Simulation summary

| compound | symmetry | method | high-frequency edge of the phonon DOS [cm-1] | DOS-weighted average phonon frequency ω<sub>av</sub> [cm-1] | Debye temperature from the mean phonon frequency [K] | widest phononic band gap [cm-1] | E<sub>ZPE</sub> [meV atom⁻¹] | c<sub>V</sub>(298 K) [J/g·K] |
|---|---|---|---|---|---|---|---|---|
| hexagonal DyCo3B2 | #191 | r²SCAN | 648 | 309 | 592 | 44 | 57.4 | 0.337 |